Computed values

[r2SCAN] AlCu₂AgSe₄ (I4̄2m, No. 121): mean atoms-in-molecules (AIM) basin volume for Ag = 21.9 Å^3, mean atoms-in-molecules (AIM) basin volume for Cu = 14.7 Å^3, mean atoms-in-molecules (AIM) basin volume for Al = 6.5 Å^3, mean atoms-in-molecules (AIM) basin volume for Se = 30.2 Å^3
[r2SCAN] Ti₃ZrCa₄Ge₄O₂₀ (P1̄, No. 2): mean atoms-in-molecules (AIM) basin volume for Ca = 12.1 Å^3, mean atoms-in-molecules (AIM) basin volume for Zr = 9.8 Å^3, mean atoms-in-molecules (AIM) basin volume for Ti = 6.8 Å^3, mean atoms-in-molecules (AIM) basin volume for Ge = 7.8 Å^3, mean atoms-in-molecules (AIM) basin volume for O = 14.3 Å^3
[r²SCAN+rVV10] C₆H₈Cl₂O₄Pb₂ (P2₁/c, No. 14): mean atoms-in-molecules (AIM) basin volume for Pb = 21.7 Å^3, mean atoms-in-molecules (AIM) basin volume for H = 5.8 Å^3, mean atoms-in-molecules (AIM) basin volume for C = 6.9 Å^3, mean atoms-in-molecules (AIM) basin volume for O = 14.6 Å^3, mean atoms-in-molecules (AIM) basin volume for Cl = 27.8 Å^3
[r²SCAN+rVV10] ZnRe2O8 (P-3m1): mean atoms-in-molecules (AIM) basin volume for Zn = 8.3 Å^3, mean atoms-in-molecules (AIM) basin volume for Re = 11.6 Å^3, mean atoms-in-molecules (AIM) basin volume for O = 17.0 Å^3
[r²SCAN+U+rVV10] MnTlKCl₄ (P2₁/m, No. 11): mean atoms-in-molecules (AIM) basin volume for K = 21.1 Å^3, mean atoms-in-molecules (AIM) basin volume for Tl = 31.5 Å^3, mean atoms-in-molecules (AIM) basin volume for Mn = 13.5 Å^3, mean atoms-in-molecules (AIM) basin volume for Cl = 34.1 Å^3
[r2SCAN] InTlF₃ (I4/mmm, No. 139): mean atoms-in-molecules (AIM) basin volume for Tl = 29.4 Å^3, mean atoms-in-molecules (AIM) basin volume for In = 17.6 Å^3, mean atoms-in-molecules (AIM) basin volume for F = 14.7 Å^3
[r²SCAN+rVV10] LaAcI5 (P21/m): mean atoms-in-molecules (AIM) basin volume for La = 26.0 Å^3, mean atoms-in-molecules (AIM) basin volume for Ac = 28.2 Å^3, mean atoms-in-molecules (AIM) basin volume for I = 46.5 Å^3
[r2SCAN] ullmannite NiSbS: mean atoms-in-molecules (AIM) basin volume for Ni = 12.0 Å^3, mean atoms-in-molecules (AIM) basin volume for Sb = 20.8 Å^3, mean atoms-in-molecules (AIM) basin volume for S = 19.4 Å^3
[r2SCAN] Zn₂Au₆Ge (C2/m, No. 12): mean atoms-in-molecules (AIM) basin volume for Au = 19.3 Å^3, mean atoms-in-molecules (AIM) basin volume for Zn = 11.7 Å^3, mean atoms-in-molecules (AIM) basin volume for Ge = 14.6 Å^3
[r²SCAN+rVV10] PtMgF₆ (C2/m, No. 12): mean atoms-in-molecules (AIM) basin volume for Mg = 4.6 Å^3, mean atoms-in-molecules (AIM) basin volume for Pt = 12.1 Å^3, mean atoms-in-molecules (AIM) basin volume for F = 13.5 Å^3
[r2SCAN] TaNpCa₂N₅ (Cmc2₁, No. 36): mean atoms-in-molecules (AIM) basin volume for Ca = 12.7 Å^3, mean atoms-in-molecules (AIM) basin volume for Np = 15.2 Å^3, mean atoms-in-molecules (AIM) basin volume for Ta = 11.2 Å^3, mean atoms-in-molecules (AIM) basin volume for N = 15.7 Å^3
[r2SCAN] Sr2PdAl7 (P-4m2): mean atoms-in-molecules (AIM) basin volume for Sr = 19.3 Å^3, mean atoms-in-molecules (AIM) basin volume for Pd = 28.9 Å^3, mean atoms-in-molecules (AIM) basin volume for Al = 21.0 Å^3
[r2SCAN] V₂O₉Se₂ (P2₁/c, No. 14): mean atoms-in-molecules (AIM) basin volume for V = 6.8 Å^3, mean atoms-in-molecules (AIM) basin volume for Se = 14.9 Å^3, mean atoms-in-molecules (AIM) basin volume for O = 14.4 Å^3
[r2SCAN] HgEu (Pm3̄m, No. 221): mean atoms-in-molecules (AIM) basin volume for Eu = 22.2 Å^3, mean atoms-in-molecules (AIM) basin volume for Hg = 35.2 Å^3
[r²SCAN+rVV10] NbLiRbCl₆ (P3̄1c, No. 163): mean atoms-in-molecules (AIM) basin volume for Rb = 28.7 Å^3, mean atoms-in-molecules (AIM) basin volume for Li = 3.5 Å^3, mean atoms-in-molecules (AIM) basin volume for Nb = 12.1 Å^3, mean atoms-in-molecules (AIM) basin volume for Cl = 32.5 Å^3
[r2SCAN] Ba3(BO3)P (P63/mmc): mean atoms-in-molecules (AIM) basin volume for Ba = 27.0 Å^3, mean atoms-in-molecules (AIM) basin volume for B = 1.9 Å^3, mean atoms-in-molecules (AIM) basin volume for P = 47.6 Å^3, mean atoms-in-molecules (AIM) basin volume for O = 16.3 Å^3
[r²SCAN+U] AcNpO4 (C2/c): mean atoms-in-molecules (AIM) basin volume for Ac = 21.0 Å^3, mean atoms-in-molecules (AIM) basin volume for Np = 15.8 Å^3, mean atoms-in-molecules (AIM) basin volume for O = 14.4 Å^3
[r²SCAN+rVV10] IrCo₃Te₈ (C2/m, No. 12): mean atoms-in-molecules (AIM) basin volume for Co = 12.2 Å^3, mean atoms-in-molecules (AIM) basin volume for Ir = 19.9 Å^3, mean atoms-in-molecules (AIM) basin volume for Te = 27.5 Å^3
[r2SCAN] Al₆Rh₅Co (Immm, No. 71): mean atoms-in-molecules (AIM) basin volume for Co = 16.4 Å^3, mean atoms-in-molecules (AIM) basin volume for Rh = 21.8 Å^3, mean atoms-in-molecules (AIM) basin volume for Al = 5.1 Å^3
[r2SCAN] AlZnPt₂Ni₂Ti₂ (P4̄m2, No. 115): mean atoms-in-molecules (AIM) basin volume for Ti = 9.2 Å^3, mean atoms-in-molecules (AIM) basin volume for Ni = 14.0 Å^3, mean atoms-in-molecules (AIM) basin volume for Pt = 23.1 Å^3, mean atoms-in-molecules (AIM) basin volume for Zn = 11.6 Å^3, mean atoms-in-molecules (AIM) basin volume for Al = 6.1 Å^3
[r²SCAN+rVV10] La6Bi2PTe3 (C2/m): mean atoms-in-molecules (AIM) basin volume for La = 24.6 Å^3, mean atoms-in-molecules (AIM) basin volume for Bi = 44.7 Å^3, mean atoms-in-molecules (AIM) basin volume for P = 35.0 Å^3, mean atoms-in-molecules (AIM) basin volume for Te = 43.8 Å^3
[r2SCAN] Al₂Ba₂Ge₃ (C2/m, No. 12): mean atoms-in-molecules (AIM) basin volume for Ba = 28.8 Å^3, mean atoms-in-molecules (AIM) basin volume for Al = 11.7 Å^3, mean atoms-in-molecules (AIM) basin volume for Ge = 37.6 Å^3
[r2SCAN] Zn₁₆AuLa₂ (R3m, No. 160): mean atoms-in-molecules (AIM) basin volume for La = 22.2 Å^3, mean atoms-in-molecules (AIM) basin volume for Au = 21.7 Å^3, mean atoms-in-molecules (AIM) basin volume for Zn = 15.4 Å^3
[r2SCAN] YMn6GaGe5 (P-6m2): mean atoms-in-molecules (AIM) basin volume for Y = 14.5 Å^3, mean atoms-in-molecules (AIM) basin volume for Mn = 12.4 Å^3, mean atoms-in-molecules (AIM) basin volume for Ga = 15.6 Å^3, mean atoms-in-molecules (AIM) basin volume for Ge = 18.9 Å^3
[r2SCAN] AuCa₅Si₂ (I4/mcm, No. 140): mean atoms-in-molecules (AIM) basin volume for Ca = 16.7 Å^3, mean atoms-in-molecules (AIM) basin volume for Au = 58.1 Å^3, mean atoms-in-molecules (AIM) basin volume for Si = 38.2 Å^3
[r²SCAN+rVV10] C8H8BrClO (P21/c): mean atoms-in-molecules (AIM) basin volume for C = 9.8 Å^3, mean atoms-in-molecules (AIM) basin volume for H = 6.1 Å^3, mean atoms-in-molecules (AIM) basin volume for O = 13.2 Å^3, mean atoms-in-molecules (AIM) basin volume for Br = 35.6 Å^3, mean atoms-in-molecules (AIM) basin volume for Cl = 32.3 Å^3
[r2SCAN] CuGa (C2/m): mean atoms-in-molecules (AIM) basin volume for Cu = 13.2 Å^3, mean atoms-in-molecules (AIM) basin volume for Ga = 14.8 Å^3
[r²SCAN+rVV10] C₇H₅BrN₂ (P2₁/c, No. 14): mean atoms-in-molecules (AIM) basin volume for C = 9.8 Å^3, mean atoms-in-molecules (AIM) basin volume for H = 5.6 Å^3, mean atoms-in-molecules (AIM) basin volume for N = 14.8 Å^3, mean atoms-in-molecules (AIM) basin volume for Br = 35.9 Å^3
[r2SCAN] Al₃Ga₁₃ (P1, No. 1): mean atoms-in-molecules (AIM) basin volume for Ga = 18.8 Å^3, mean atoms-in-molecules (AIM) basin volume for Al = 13.5 Å^3
[r²SCAN+U] RhCu₆F₁₂ (R3̄, No. 148): mean atoms-in-molecules (AIM) basin volume for Cu = 10.7 Å^3, mean atoms-in-molecules (AIM) basin volume for Rh = 12.0 Å^3, mean atoms-in-molecules (AIM) basin volume for F = 12.2 Å^3
[r2SCAN] AlZn₃Ag₄ (I4/mmm, No. 139): mean atoms-in-molecules (AIM) basin volume for Ag = 18.4 Å^3, mean atoms-in-molecules (AIM) basin volume for Zn = 13.5 Å^3, mean atoms-in-molecules (AIM) basin volume for Al = 11.0 Å^3
[r²SCAN+rVV10] CuYLa₂Te₅ (Cmc2₁, No. 36): mean atoms-in-molecules (AIM) basin volume for La = 23.3 Å^3, mean atoms-in-molecules (AIM) basin volume for Y = 15.8 Å^3, mean atoms-in-molecules (AIM) basin volume for Cu = 16.1 Å^3, mean atoms-in-molecules (AIM) basin volume for Te = 38.4 Å^3